DFT results

When molybdenum (Im-3m, no. 229) (stretched along [211], otherwise unconstrained) is calculated with DFT-r2SCAN, the separation of the neighboring molybdenum atoms pulled apart most under tensile loading to 12.5% strain is 3.059 Å, the separation of the neighboring molybdenum atoms pulled apart most under tensile loading to 15% strain is 3.121 Å, the separation of the neighboring molybdenum atoms pulled apart most under tensile loading to 17.5% strain is 3.179 Å, the separation of the neighboring molybdenum atoms pulled apart most under tensile loading to 20% strain is 3.229 Å, the separation of the neighboring molybdenum atoms pulled apart most under tensile loading to 21.2% strain is 3.251 Å and the separation of the neighboring molybdenum atoms pulled apart most under tensile loading to 22.5% strain is 3.262 Å.